| crystal | functional | shortest interatomic distance across the interface [Å] | interfacial dipole shift [eV] |
|---|---|---|---|
| PdP<sub>2</sub>O<sub>6</sub> (210) with an YMg (100) overlayer | r²SCAN+rVV10 | 2.19 | -3.14 |